formula; theory; remark; ΔEr (each adsorbed species calculated separately) [eV]
decomposition of adsorbed CF₃C(O)CCO to adsorbed CC(CF₃)O and adsorbed CO on the Rh(100) surface; r2SCAN+rVV10//rev-vdW-DF2; not checked against measurements; -0.74